First-principles data

| crystal | case | method | remark | result |
|---|---|---|---|---|
| silanol-terminated SiO2(101) in the α-cristobalite structure, α_OH = 4.9 OH/nm² (single silanols only) | reaction O-Mg(C5H5)* + O3 → O-Mg(C5H5O3)* (oxidant's insertion; following O-H* + MgCp2 → O-Mg(C5H5)* + CpH; the grafted Mg is bonded to one O and one OH of the surface), lateral cell area of 1.63 nm² | HSE06-D3(BJ)//r2SCAN+rVV10 | not checked against measurements; a barrierless path may exist; a higher saddle may lie on the way; a spin crossing wasn't calculated; one determinant describes ozone poorly; other bonds change too; the saddle covers only part of the step; the saddle may be that of another motion | E_act, measured from the start of the reaction coordinate 0.32 eV; ΔE‡ measured from the infinitely separated reactants -1.88 eV |
| 2×1-reconstructed Ge(001), otherwise Cl-terminated | reaction SiCl4(g) → SiCl3* + Cl* (dissociative adsorption) at the two atoms of one dimer (bare Ge and bare Ge), lateral cell area of 2.56 nm² | RPBE//r2SCAN+rVV10 | r2SCAN+rVV10 missed its lab check on barriers | activation barrier relative to the adsorbed state 1.06 eV; ΔE‡ measured from the infinitely separated reactants 1.34 eV; barrier for the reverse reaction 1.17 eV; overall kinetic barrier (largest cumulative energy climb between any state and a later one) 1.34 eV |
| H-covered Si(111) | reaction SnCl2(g) + H* → SnHCl2* (insertion in a surface bond) at a surface Si atom, 1.15 nm² cell | HSE06-D3(BJ)//r2SCAN+rVV10 with a CCSD(T) cluster correction | not checked against measurements | energy barrier relative to the adsorbed reactants 1.55 eV; energy of the activated complex with the isolated reactants taken as zero 1.01 eV; activation energy of the backward reaction 1.54 eV; overall kinetic barrier (largest E_later − E_earlier over all pairs of states) 1.55 eV |